Ge2Mg2SeTe3 (space group #156) by rev-vdW-DF2 => formation energy -0.3 eV per atom